Computed values

1. Mg2VO3(PO4) in Cm: r2SCAN 3d orbital population per V atom (occupied states) 2.9, barycentre of the filled part of the V 3d band referenced to the valence band edge Ev -3.23 eV, 3p orbital population per P atom (occupied states) 1.0, barycentre of the filled part of the P 3p band referenced to the valence band edge Ev -4.97 eV, 2p orbital population per O atom (occupied states) 5.1, barycentre of the filled part of the O 2p band referenced to the valence band edge Ev -2.35 eV
2. CaInGa in C2/m: r2SCAN 4p orbital population per Ga atom (occupied states) 2.7, centre of gravity of the occupied Ga 4p states with respect to the Fermi energy -2.76 eV
3. Sc8GeSe4S3 in R-3m: r2SCAN 4p orbital population per Se atom (occupied states) 4.8, centre of gravity of the occupied Se 4p states with respect to the Fermi energy -4.88 eV, 3p orbital population per S atom (occupied states) 4.7, centre of gravity of the occupied S 3p states with respect to the Fermi energy -5.71 eV
4. Br6 In1 Rb1 Zn2 in C2/c: r2SCAN+rVV10 4p orbital population per Rb atom (occupied states) 6.0, barycentre of the filled part of the Rb 4p band referenced to the valence band edge Ev -9.91 eV, 3d orbital population per Zn atom (occupied states) 10, barycentre of the filled part of the Zn 3d band referenced to the valence band edge Ev -6.12 eV, 5s orbital population per In atom (occupied states) 1.9, barycentre of the filled part of the In 5s band referenced to the valence band edge Ev -2.09 eV
5. Al2 Cu1 Ir1 Ni2 Ti2 in P-4m2: r2SCAN 3d orbital population per Cu atom (occupied states) 9.7, centre of gravity of the occupied Cu 3d states with respect to the Fermi energy -3.94 eV, 3p orbital population per Al atom (occupied states) 2.7, centre of gravity of the occupied Al 3p states with respect to the Fermi energy -3.85 eV
6. Hf2 Mg1 Pt2 in P4/mbm: r2SCAN 5d orbital population per Hf atom (occupied states) 3.1, centre of gravity of the occupied Hf 5d states with respect to the Fermi energy -2.76 eV, 5d orbital population per Pt atom (occupied states) 8.9, centre of gravity of the occupied Pt 5d states with respect to the Fermi energy -4.09 eV
7. Ge2 Na2 S6 Zn1 in Cc: r2SCAN 3d orbital population per Zn atom (occupied states) 10, barycentre of the filled part of the Zn 3d band referenced to the valence band edge Ev -5.68 eV, 4s orbital population per Ge atom (occupied states) 1.2, barycentre of the filled part of the Ge 4s band referenced to the valence band edge Ev -9.86 eV, 4p orbital population per Ge atom (occupied states) 2.2, 3p orbital population per S atom (occupied states) 4.8
8. Co1 O3 Ra1 in P63/mmc: r2SCAN+U 3d orbital population per Co atom (occupied states) 6.9, barycentre of the filled part of the Co 3d band referenced to the valence band edge Ev -3.80 eV, 2p orbital population per O atom (occupied states) 5.0, barycentre of the filled part of the O 2p band referenced to the valence band edge Ev -2.65 eV
9. Cs2RbVF6 in R-3m: r2SCAN+U 2p orbital population per F atom (occupied states) 5.7, barycentre of the filled part of the F 2p band referenced to the valence band edge Ev -4.49 eV
10. Hf3FeZn2 in Cmmm: r2SCAN 5d orbital population per Hf atom (occupied states) 3.4, centre of gravity of the occupied Hf 5d states with respect to the Fermi energy -2.13 eV, 3d orbital population per Fe atom (occupied states) 6.9, centre of gravity of the occupied Fe 3d states with respect to the Fermi energy -1.86 eV, 3d orbital population per Zn atom (occupied states) 9.9, centre of gravity of the occupied Zn 3d states with respect to the Fermi energy -7.41 eV
11. Co1 Ru1 Si1 Ti1 in F-43m: r2SCAN 3p orbital population per Si atom (occupied states) 3.0, centre of gravity of the occupied Si 3p states with respect to the Fermi energy -4.74 eV
12. Cl3 N1 Np2 in C2/m: r2SCAN+U 6d orbital population per Np atom (occupied states) 1.4, barycentre of the filled part of the Np 6d band referenced to the valence band edge Ev -3.93 eV, 5f orbital population per Np atom (occupied states) 4.1, barycentre of the filled part of the Np 5f band referenced to the valence band edge Ev -0.78 eV, 2p orbital population per N atom (occupied states) 3.9, barycentre of the filled part of the N 2p band referenced to the valence band edge Ev -2.73 eV
13. phosgenite-type Pb2(CO3)Br2: r2SCAN 6s orbital population per Pb atom (occupied states) 1.9, barycentre of the filled part of the Pb 6s band referenced to the valence band edge Ev -5.86 eV, 6p orbital population per Pb atom (occupied states) 1.0, barycentre of the filled part of the Pb 6p band referenced to the valence band edge Ev -2.90 eV, 2p orbital population per C atom (occupied states) 1.4, barycentre of the filled part of the C 2p band referenced to the valence band edge Ev -6.22 eV
14. Ba1 Ge1 Te2 in C2/c: r2SCAN+rVV10 5p orbital population per Ba atom (occupied states) 6.0, barycentre of the filled part of the Ba 5p band referenced to the valence band edge Ev -13.04 eV, 4s orbital population per Ge atom (occupied states) 1.9, barycentre of the filled part of the Ge 4s band referenced to the valence band edge Ev -6.73 eV, 4p orbital population per Ge atom (occupied states) 2.1, 5s orbital population per Te atom (occupied states) 1.8
15. Sr3ZnSn3 in C2/m: r2SCAN 3d orbital population per Zn atom (occupied states) 10, centre of gravity of the occupied Zn 3d states with respect to the Fermi energy -7.77 eV, 5s orbital population per Sn atom (occupied states) 1.6, centre of gravity of the occupied Sn 5s states with respect to the Fermi energy -7.56 eV, 5p orbital population per Sn atom (occupied states) 3.7, centre of gravity of the occupied Sn 5p states with respect to the Fermi energy -2.26 eV
16. Co1 Cr1 Ti1 in Imma: r2SCAN 3d orbital population per Ti atom (occupied states) 2.9, centre of gravity of the occupied Ti 3d states with respect to the Fermi energy -1.86 eV, 3d orbital population per Cr atom (occupied states) 5.2, centre of gravity of the occupied Cr 3d states with respect to the Fermi energy -2.25 eV, 3d orbital population per Co atom (occupied states) 7.8, centre of gravity of the occupied Co 3d states with respect to the Fermi energy -2.34 eV